{"formula": "IrO2", "sg": "P42/mnm", "measured": "formation enthalpy -57.4 kcal/mol (298 K)", "xc": "PBEsol", "formation energy [eV per atom]": -0.88}